[r²SCAN] Hf2BN (R-3m, rhombohedral): ΔHf = -1.38 eV/atom
[r²SCAN+rVV10] Li4Ca4Sb3As (Pmn2_1, orthorhombic): ρ = 3.74 g/cm3, formation energy ΔEcp relative to the most competing phases = 13 meV/atom, cohesive energy = 3.36 eV/atom
[r²SCAN] Nd3Si6N11 (P21/c): ρ = 5.13 g/cm3, formation energy ΔEcp relative to the most competing phases = 42 meV/atom
[r²SCAN] Y5Ru3 (P4/ncc, tetragonal): ΔHf = -0.31 eV/atom